Simulation summary

LiMgPtAs [F-43m, no. 216]
functional: DFT-PBEsol
Poisson's ratio (Voigt–Reuss–Hill average): 0.372

CaMgS2O8 [R-3, no. 148]
functional: r²SCAN+D3(BJ)
effective mass of electrons: 1.60 m0

InAlB2N4 [Pm, no. 6], -2.25% axial strain in the [001] direction
functional: DFT-PBEsol
V/N: 8.9 Å³/atom

AgBSe2 [Cc, no. 9], at 4 GPa
functional: DFT-r2SCAN
largest Ag–ligand distance in the first coordination shell: 2.676 angstrom
ΔV/V: -14.56 %

Ga4Sb3P [P-43m]
functional: WC
density of states within about 0.2 eV of the Fermi energy: 0.038 states/eV per atom

Ni6CoSb [P-6m2, no. 187]
functional: DFT-r2SCAN
ΔH_f: 0.01 eV/atom

CsGeTeS2 [P1, no. 1]
functional: DFT-PBEsol
remark: doubtful
static dielectric constant ε_0: 12.1

Hf3C2N [P-3m1, no. 164], sheared by +3.6% between the [0001] and [1-100] axes
functional: DFT-HSE06
calculated E_g: 0.00 eV

CsRb2TcO4 [I-4, no. 82]
functional: r²SCAN+rVV10
remark: doubtful: it relaxed to a cell whose proportions differ from the given one's by over 8%
effective mass of electrons: 1.57 m0

BaGaInS4 [P4/nbm]
functional: LMBJ
harmonic mean of the directional hole effective masses: 1.551 m0

Al3Ge [Pm-3m, no. 221]
functional: DFT-PBEsol
K_0: 77 GPa

Mg4Au4Cd3Ga [P-43m, no. 215]
functional: MACE-MPA-0 (machine-learned potential)
isotropic aggregate V_P: 2.843 km s⁻¹
transverse sound velocity v_t of the polycrystalline aggregate: 1.120 km s⁻¹
Debye temperature from elastic wave velocities: 133.7 K

Na2CsNbO4 [I-42m, no. 121], biaxial ε_∥ = -2%, (001) plane
functional: DFT-r2SCAN
V/N: 17.6 Å³/atom

Rb3KI4 [Cmmm, no. 65], biaxial ε_∥ = -1%, (001) plane
functional: r²SCANh
calculated direct band gap: 5.010 eV

CaCu2Sn2 [C2/m, no. 12]
functional: DFT (LDA)
ΔH_f: -0.33 eV/atom

ZrAgNi4 [F-43m, no. 216]
functional: vdW-DF-C09
V/N: 12.9 Å³/atom

Mg2ZnC3N6 [C2/m, no. 12], at 8 GPa
functional: DFT-HSE06
V/N: 10.0 Å³/atom

K3ScCl6 [R-3]
functional: DFT-r2SCAN
ΔH_f: -2.36 eV/atom

half-Heusler TaIrGe, biaxial ε_∥ = -2%, (110) plane
functional: rSCAN
V/N: 17.4 Å³/atom

LiSrCuF6 [P312, no. 149], +1.5% axial strain in the [1-100] direction
functional: DFT-HSE06
calculated E_g: 4.18 eV

pyrite-type SiN2, biaxial ε_∥ = -1.2%, (001) plane
functional: DFT-HSE06
calculated direct band gap: 7.348 eV

CoPt2Ni [P2/m, no. 10], biaxial ε_∥ = -1.2%, (001) plane
functional: DFT-PBEsol
density of states within about 0.2 eV of the Fermi energy: 1.228 states/eV per atom
⟨v_F⟩: 3.028 10⁵ m/s
degree of spin polarisation around E_F: -67.00 %
highest spin magnetic moment among all atomic sites: 1.905 Bohr magnetons
ΔE vs. the undeformed cell: 6.171 meV per atom
average in-plane normal stress (+ tensile, − compressive): -6.456 GPa

YScSeS [Cm, no. 8]
functional: PET-OMat-S (machine-learned potential)
ΔH_f: -1.82 eV/atom

Pd8Te [I4/mmm, no. 139]
functional: DFT-PBEsol
lowest ω_opt(Γ) (< 0 if imaginary): 78.93 cm^-1

IrCu2 [C2/m, no. 12]
functional: DFT-HSE06
calculated E_g: 0.00 eV

PdNiSi2 [Pmm2, no. 25]
functional: optB88-vdW
V/N: 13.3 Å³/atom

Ni2CuIn [P4/mmm]
functional: DFT-r2SCAN
calculated density: 9.514 g/cm³
mean distance to the closest neighbouring atom: 2.603 angstrom
unit-cell edge length a: 3.821 angstrom
unit-cell parameter c: 3.536 angstrom
average nearest-neighbor distance at the 12-coordinate Cu site: 2.636 angstrom

InAl4GaN6 [Cm, no. 8]
functional: r²SCAN+D3(BJ)
ΔH_f: -1.24 eV/atom

SC16 GaAs, biaxial ε_∥ = +2.25%, (111) plane
functional: PBEsol+D3(BJ)
ΔE vs. the undeformed cell: 9.231 meV per atom
average in-plane normal stress (+ tensile, − compressive): 3.176 GPa

CdMgPtSb [F-43m, no. 216]
functional: PET-OMAD-S (machine-learned potential)
V/N: 19.5 Å³/atom

MgHgSe2 [I-42d, no. 122]
functional: DFT-r2SCAN
calculated density: 5.712 g/cm³
mean distance to the closest neighbouring atom: 2.599 angstrom
unit-cell edge length a: 6.042 angstrom
unit-cell parameter c: 12.19 angstrom
average nearest-neighbor distance at the 4-coordinate Se site: 2.625 angstrom

SnSi4 [Imm2, no. 44]
functional: PBE0
calculated E_g: 1.42 eV